Simulation summary

Task: estimate the LDA result for wurtzite ZnO with 25% Be on the cation sublattice ((0001)-oriented film at +3% biaxial strain, single Zn₃₆Be₁₂O₄₈ special quasirandom structure, monodomain) (remark: not checked against measurements).
Answer: 33 component of the piezoelectric stress tensor e 1.72 C/m2, 31 component of the piezoelectric stress tensor e -0.37 C/m2, 15 component of the piezoelectric stress tensor e -0.31 C/m2 and effective e31 of a clamped film -1.27 C/m2

Q: What does r²SCAN give for wurtzite ZnO with 33.3% Mg on the cation sublattice ((0001)-oriented film at 0% biaxial strain, single Zn₃₂Mg₁₆O₄₈ special quasirandom structure, monodomain) (remark: not checked against measurements)?
A: The 33 component of the piezoelectric stress tensor e is 1.39 C/m2, the 31 component of the piezoelectric stress tensor e is -0.63 C/m2, the 15 component of the piezoelectric stress tensor e is -0.46 C/m2 and the effective e31 of a clamped film is -1.38 C/m2.

Q: What does r²SCAN give for polar o-Hf₀.₅Zr₀.₅O₂ with 6.25% of the cations replaced by Ba and 3.12% of the O sites left vacant as compensation (single-domain (111) epitaxial film at +2% in-plane biaxial strain, single Hf₁₅Zr₁₅Ba₂O₆₂ SQS, 1 ∥ long axis, 3 ∥ polarization defined relative to the fluorite phase) (remark: not checked against measurements; the polar phase is strongly distorted; functionals disagree widely)?
A: The 33 component of the piezoelectric stress tensor e is -2.63 C/m2.

Task: estimate the PBEsol result for polar orthorhombic (Pca21) HfO2 with Y on 12.5% of the cation sites and Nb on 12.5% of the cation sites (stress-free, one quasi-random Hf24Y4Nb4O64 cell, single domain, axis 1 the long one and 3 along the polarization as counted from fluorite) (remark: not checked against measurements).
Answer: 33 component of the piezoelectric stress tensor e -1.53 C/m2, 31 component of the piezoelectric stress tensor e -1.91 C/m2, 32 component of the piezoelectric stress tensor e -1.58 C/m2, 15 component of the piezoelectric stress tensor e -0.29 C/m2 and 24 component of the piezoelectric stress tensor e 0.80 C/m2

Task: estimate the HSE06 result for polar orthorhombic (Pca21) ZrO2 with La on 12.5% of the cation sites, Ce on 6.25% of the cation sites and compensating vacancies on 3.12% of the O sites (stress-free, one quasi-random Zr26La4Ce2O62 cell, single domain, axis 1 the long one and 3 along the polarization as counted from fluorite) (remark: not checked against measurements; the polar phase is strongly distorted).
Answer: 33 component of the piezoelectric stress tensor e -0.77 C/m2, 31 component of the piezoelectric stress tensor e -0.96 C/m2, 32 component of the piezoelectric stress tensor e -0.95 C/m2, 15 component of the piezoelectric stress tensor e 0.11 C/m2 and 24 component of the piezoelectric stress tensor e 0.46 C/m2

Q: What does PBEsol give for polar orthorhombic (Pca21) Hf0.5Zr0.5O2 with Sr on 6.25% of the cation sites and compensating vacancies on 3.12% of the O sites ((001) film at 0% biaxial strain, one quasi-random Hf15Zr15Sr2O62 cell, single domain, axis 1 the long one and 3 along the polarization as counted from fluorite) (remark: not checked against measurements)?
A: The 33 component of the piezoelectric stress tensor e is -1.35 C/m2, the 31 component of the piezoelectric stress tensor e is -1.15 C/m2, the 32 component of the piezoelectric stress tensor e is -1.72 C/m2, the 15 component of the piezoelectric stress tensor e is -0.27 C/m2 and the 24 component of the piezoelectric stress tensor e is 0.57 C/m2.

Task: estimate the r²SCAN result for wurtzite AlN with 4.17% In on the cation sublattice (fully relaxed, single Al₄₆In₂N₄₈ SQS, single domain) (remark: not checked against measurements).
Answer: 33 component of the piezoelectric stress tensor e 1.42 C/m2, 31 component of the piezoelectric stress tensor e -0.58 C/m2, 15 component of the piezoelectric stress tensor e -0.31 C/m2 and effective e31 of a clamped film -0.97 C/m2

Q: What does r²SCAN give for polar o-HfO₂ co-doped with cation-site Ta (6.25%) and anion-site N (3.12%) (σ = 0, Hf₃₀Ta₂O₆₂N₂ SQS (one configuration), monodomain, direction 1 = longest axis, direction 3 = +P defined from the fluorite structure) (remark: not checked against measurements)?
A: The 33 component of the piezoelectric stress tensor e is -1.26 C/m2, the 31 component of the piezoelectric stress tensor e is -2.16 C/m2, the 32 component of the piezoelectric stress tensor e is -1.60 C/m2, the 15 component of the piezoelectric stress tensor e is -0.38 C/m2 and the 24 component of the piezoelectric stress tensor e is 0.69 C/m2.

Q: What does r2SCAN+rVV10 give for polar orthorhombic (Pca21) Hf0.5Zr0.5O2 with Y on 6.25% of the cation sites and compensating vacancies on 1.56% of the O sites ((111) film at +3% biaxial strain, one quasi-random Hf15Zr15Y2O63 cell, single domain, axis 1 the long one and 3 along the polarization as counted from fluorite) (remark: not checked against measurements)?
A: The 33 component of the piezoelectric stress tensor e is -1.92 C/m2, the 31 component of the piezoelectric stress tensor e is -3.38 C/m2, the 32 component of the piezoelectric stress tensor e is -2.65 C/m2, the 15 component of the piezoelectric stress tensor e is -0.45 C/m2 and the 24 component of the piezoelectric stress tensor e is 0.76 C/m2.

Task: estimate the r2SCAN+rVV10 result for polar o-ZrO₂ with 6.25% of the cations replaced by Gd and 1.56% of the O sites left vacant as compensation (single-domain (001) epitaxial film at +3% in-plane biaxial strain, single Zr₃₀Gd₂O₆₃ SQS, 1 ∥ long axis, 3 ∥ polarization defined relative to the fluorite phase) (remark: not checked against measurements).
Answer: 33 component of the piezoelectric stress tensor e -2.22 C/m2, 31 component of the piezoelectric stress tensor e -3.34 C/m2, 32 component of the piezoelectric stress tensor e -2.29 C/m2, 15 component of the piezoelectric stress tensor e -0.52 C/m2 and 24 component of the piezoelectric stress tensor e 0.55 C/m2

Task: estimate the r2SCAN+rVV10 result for Gd,Nb-codoped polar orthorhombic HfO₂ (Pca2₁) with 12.5% Gd and 12.5% Nb on the cation sites (σ = 0, Hf₂₄Gd₄Nb₄O₆₄ SQS (one configuration), monodomain, direction 1 = longest axis, direction 3 = +P defined from the fluorite structure) (remark: not checked against measurements).
Answer: 33 component of the piezoelectric stress tensor e -1.84 C/m2, 31 component of the piezoelectric stress tensor e -2.16 C/m2, 32 component of the piezoelectric stress tensor e -1.78 C/m2, 15 component of the piezoelectric stress tensor e -0.32 C/m2 and 24 component of the piezoelectric stress tensor e 0.80 C/m2

Q: What does r²SCAN give for wurtzite Al₀.₆₇Sc₀.₃₃N doped with Ti (12.5% of cation sites), charge-compensated by cation vacancies (4.17% of cation sites) (fully relaxed, single Al₂₄Sc₁₆Ti₆N₄₈ SQS, single domain) (remark: not checked against measurements)?
A: The 33 component of the piezoelectric stress tensor e is 3.39 C/m2, the 31 component of the piezoelectric stress tensor e is -0.59 C/m2, the 15 component of the piezoelectric stress tensor e is -0.10 C/m2 and the effective e31 of a clamped film is -3.57 C/m2.

Q: What does r2SCAN+rVV10 give for N-doped Pca2₁ Hf₀.₅Zr₀.₅O₂ with N substituting on 6.25% of the anion sublattice and compensating O vacancies on 3.12% of O sites (σ = 0, Hf₁₆Zr₁₆O₅₈N₄ SQS (one configuration), monodomain, direction 1 = longest axis, direction 3 = +P defined from the fluorite structure) (remark: not checked against measurements; functionals disagree widely)?
A: The 33 component of the piezoelectric stress tensor e is -0.18 C/m2.

Q: What does LDA give for wurtzite AlN co-doped with Zn (8.33% of cation sites) and Si (8.33% of cation sites) ((0001)-oriented film at +3% biaxial strain, single Al₄₀Zn₄Si₄N₄₈ special quasirandom structure, monodomain) (remark: not checked against measurements)?
A: The 33 component of the piezoelectric stress tensor e is 2.23 C/m2, the 31 component of the piezoelectric stress tensor e is -0.47 C/m2, the 15 component of the piezoelectric stress tensor e is -0.17 C/m2 and the effective e31 of a clamped film is -1.35 C/m2.

Q: What does HSE06 give for wurtzite GaN with Y on 8.33% of the cation sites (stress-free, one quasi-random Ga44Y4N48 cell, single domain) (remark: not checked against measurements)?
A: The 33 component of the piezoelectric stress tensor e is 1.11 C/m2, the 31 component of the piezoelectric stress tensor e is -0.49 C/m2, the 15 component of the piezoelectric stress tensor e is -0.30 C/m2 and the effective e31 of a clamped film is -0.85 C/m2.

Q: What does r²SCAN give for wurtzite Al₀.₇₅Sc₀.₂₅N with 16.7% La on the cation sublattice ((0001)-oriented film at +2% biaxial strain, single Al₂₈Sc₁₂La₈N₄₈ special quasirandom structure, monodomain) (remark: not checked against measurements)?
A: The 33 component of the piezoelectric stress tensor e is 2.45 C/m2, the 31 component of the piezoelectric stress tensor e is -0.53 C/m2, the 15 component of the piezoelectric stress tensor e is -0.38 C/m2 and the effective e31 of a clamped film is -1.96 C/m2.